{"compound": "β-bismuth oxide", "method": "the study of doping limits (r²SCAN, against HSE06's band edges)", "CBM energy minus n-type Fermi-level pinning energy [eV]": 0.02}
{"compound": "BaO6SiTe", "space_group": "P312, #149", "method": "the study of doping limits (r²SCAN, against HSE06's band edges)", "CBM energy minus n-type Fermi-level pinning energy [eV]": 0.86, "lowest Fermi level attainable by p-type doping, referenced to the VBM [eV]": 2.32}
{"compound": "Ag2In2SiSe6", "space_group": "Cc", "method": "the study of doping limits (r²SCAN+rVV10, against HSE06's band edges)", "CBM energy minus n-type Fermi-level pinning energy [eV]": 0.07}
{"compound": "Cs2Li2P2Se6", "space_group": "P21/c", "method": "the study of doping limits (r²SCAN, against HSE06's band edges)", "CBM energy minus n-type Fermi-level pinning energy [eV]": 1.51}
{"compound": "defect chalcopyrite Al2HgTe4", "method": "the study of doping limits (r²SCAN+rVV10, against HSE06's band edges)", "CBM energy minus n-type Fermi-level pinning energy [eV]": 0.35, "lowest Fermi level attainable by p-type doping, referenced to the VBM [eV]": 0.37}
{"compound": "silver metaborate (AgBO2)", "space_group": "Cc, #9", "method": "the study of doping limits (r²SCAN, against HSE06's band edges)", "CBM energy minus n-type Fermi-level pinning energy [eV]": 1.30, "lowest Fermi level attainable by p-type doping, referenced to the VBM [eV]": -0.37, "lower of the two doping limits, each measured into the gap from its band edge [eV]": -0.37}
{"compound": "AgInMg2S4", "space_group": "Cm, #8", "method": "the study of doping limits (r²SCAN+rVV10, against HSE06's band edges)", "CBM energy minus n-type Fermi-level pinning energy [eV]": 0.47, "lowest Fermi level attainable by p-type doping, referenced to the VBM [eV]": 0.40, "higher of the two doping limits, each measured into the gap from its band edge [eV]": 0.47}
{"compound": "MgZnS2", "space_group": "P-4m2", "method": "the study of doping limits (r²SCAN, against HSE06's band edges)", "CBM energy minus n-type Fermi-level pinning energy [eV]": 0.02, "lowest Fermi level attainable by p-type doping, referenced to the VBM [eV]": 0.19, "higher of the two doping limits, each measured into the gap from its band edge [eV]": 0.19}
{"compound": "rubidium carbodiimide (Rb2CN2)", "space_group": "C2/m, #12", "method": "the study of doping limits (r²SCAN+rVV10, against HSE06's band edges)", "CBM energy minus n-type Fermi-level pinning energy [eV]": 0.72, "lowest Fermi level attainable by p-type doping, referenced to the VBM [eV]": 1.17}
{"compound": "MgBe2Se3", "space_group": "Cc", "method": "the study of doping limits (r²SCAN+rVV10, against HSE06's band edges)", "CBM energy minus n-type Fermi-level pinning energy [eV]": 0.45}
{"compound": "CdMgSe2", "space_group": "P-4m2, #115", "method": "the study of doping limits (r²SCAN, against HSE06's band edges)", "CBM energy minus n-type Fermi-level pinning energy [eV]": -0.57, "lowest Fermi level attainable by p-type doping, referenced to the VBM [eV]": 0.15, "higher of the two doping limits, each measured into the gap from its band edge [eV]": 0.15}
{"compound": "SrZn7O8", "space_group": "Cm", "method": "the study of doping limits (r²SCAN, against HSE06's band edges)", "CBM energy minus n-type Fermi-level pinning energy [eV]": -1.11, "lowest Fermi level attainable by p-type doping, referenced to the VBM [eV]": 0.80}
{"compound": "Cd5TeS4", "space_group": "I-4m2", "method": "the study of doping limits (r²SCAN+rVV10, against HSE06's band edges)", "CBM energy minus n-type Fermi-level pinning energy [eV]": -0.50, "lowest Fermi level attainable by p-type doping, referenced to the VBM [eV]": -0.23}
{"compound": "Ca2Ni3O8", "space_group": "C2/m, #12", "method": "the study of doping limits (r²SCAN, against HSE06's band edges)", "CBM energy minus n-type Fermi-level pinning energy [eV]": -0.38, "lowest Fermi level attainable by p-type doping, referenced to the VBM [eV]": 0.89}
{"compound": "ZrNbO4F", "space_group": "P2221", "method": "the study of doping limits (r²SCAN, against HSE06's band edges)", "CBM energy minus n-type Fermi-level pinning energy [eV]": 1.30, "lowest Fermi level attainable by p-type doping, referenced to the VBM [eV]": 2.33}
{"compound": "BeCd3Te4", "space_group": "I-42m, #121", "method": "the study of doping limits (r²SCAN, against HSE06's band edges)", "CBM energy minus n-type Fermi-level pinning energy [eV]": 0.20, "lowest Fermi level attainable by p-type doping, referenced to the VBM [eV]": -0.41}
{"compound": "beta-gallium oxide", "space_group": "C2/m, #12", "method": "the study of doping limits (r²SCAN, against HSE06's band edges)", "CBM energy minus n-type Fermi-level pinning energy [eV]": -0.829}
{"compound": "BaCuDyTe3", "space_group": "Cmcm, #63", "method": "the study of doping limits (r²SCAN, against HSE06's band edges)", "CBM energy minus n-type Fermi-level pinning energy [eV]": 0.33, "lowest Fermi level attainable by p-type doping, referenced to the VBM [eV]": -0.31}
{"compound": "Rb2HgGeTe4", "space_group": "I-42m", "method": "the study of doping limits (r²SCAN+rVV10, against HSE06's band edges)", "CBM energy minus n-type Fermi-level pinning energy [eV]": -0.39}
{"compound": "GeMg2Se4", "space_group": "I-4, #82", "method": "the study of doping limits (r²SCAN+rVV10, against HSE06's band edges)", "CBM energy minus n-type Fermi-level pinning energy [eV]": 0.33, "lowest Fermi level attainable by p-type doping, referenced to the VBM [eV]": 0.68}
{"compound": "barium bromoiodide (BaIBr)", "space_group": "Pnma, #62", "method": "the study of doping limits (r²SCAN+rVV10, against HSE06's band edges)", "CBM energy minus n-type Fermi-level pinning energy [eV]": -0.60}
{"compound": "B6CLi", "space_group": "Amm2, #38", "method": "the study of doping limits (r²SCAN, against HSE06's band edges)", "CBM energy minus n-type Fermi-level pinning energy [eV]": -0.59, "lowest Fermi level attainable by p-type doping, referenced to the VBM [eV]": -0.24}
{"compound": "Al2Cu2SSe3", "space_group": "C2, #5", "method": "the study of doping limits (r²SCAN+rVV10, against HSE06's band edges)", "CBM energy minus n-type Fermi-level pinning energy [eV]": 1.285, "lowest Fermi level attainable by p-type doping, referenced to the VBM [eV]": -0.26}
{"compound": "K2CN2", "space_group": "C2/m", "method": "the study of doping limits (r²SCAN, against HSE06's band edges)", "CBM energy minus n-type Fermi-level pinning energy [eV]": 0.886, "lowest Fermi level attainable by p-type doping, referenced to the VBM [eV]": 1.29}